C12H16O5 (P-1) by r2SCAN+rVV10 -> electron density of states mass 5.4 m_e, effective density of conduction states at 300 K 3.1e+20 per cm³, distance to the next conduction band 0.00 eV, hole mass 2.6 m_e, hole density of states mass 5.4 m_e, effective density of valence states at 300 K 3.2e+20 per cm³
CsRbAgAs (P2_1/m) by r2SCAN+rVV10 -> hole mass (at 6° from a) 1.6 m_e, hole mass (along b) 3.7 m_e, hole mass (at 6° from the normal to the ab plane) 4.0 m_e
HfWGa (Pmmn) by r2SCAN -> interband ε2 (0.5 eV) 50, interband ε2 (0.75 eV) 44, interband ε2 (1 eV) 31, interband ε2 (1.25 eV) 26, interband ε2 (1.5 eV) 22, interband ε2 (2 eV) 18
BaAu2InSn (I-4m2) by r2SCAN -> volume 26.3 Å³ per atom
NiIr3Si2 (Pmc2_1) by r2SCAN -> states at Fermi level with spin-orbit coupling 0.54 per eV per atom, cohesive energy with spin-orbit coupling 5.98 eV/atom
FrSb(PO4)2 (P-3) by r2SCAN -> electron mass (in the ab plane) 0.91 m_e, electron mass (along c) 1.7 m_e
Ca5Al (C2/m) by r2SCAN -> elastic constant (C44) 18.9 GPa, elastic constant (C55) 10.9 GPa, elastic constant (C66) 18.1 GPa, elastic constant (C15) -5.3 GPa, elastic constant (C25) -3.1 GPa, elastic constant (C35) 8.1 GPa
V(PO4)F (C2/c) by r2SCAN+U shifted to the HSE06 gap -> onset of direct absorption at 1 per μm 3.04 eV, calculated onset above band gap 0.18 eV, onset of direct absorption at 10 per μm 3.96 eV, direct absorption at 589 nm 0.00 per μm, efficiency of an ideal solar cell 0.5 μm thick by direct absorption 3.7 %
TlZnGaCl4 (P21/m) by r2SCAN+rVV10 -> field gradient Vzz (Tl) -5.70 ×10²¹ V/m², field gradient's asymmetry (Tl) 0.51, field gradient Vzz (Zn) -1.21 ×10²¹ V/m², field gradient's asymmetry (Zn) 0.22, quadrupole coupling size (Zn) 3.57 MHz, highest NQR line (Zn) 1.06 MHz
Ba3YU2O9 (Cm) by r2SCAN+U shifted to the HSE06 gap -> refractive index at long wavelengths 2.04, electronic permittivity 4.15, refractive index at 589 nm 2.16, birefringence at long wavelengths 0.028, birefringence at 589 nm 0.122, onset of direct absorption at 1 per μm 2.22 eV
Sc3Zn7Ga4 (C2/m) by r2SCAN -> interband ε2 (3 eV) 18, interband ε2 (5 eV) 9.0
Fr2RbInI6 (Fm-3m) by HSE06 -> calculated least direct gap 2.44 eV, calculated band gap with spin-orbit coupling 2.22 eV, calculated least direct gap with spin-orbit coupling 2.22 eV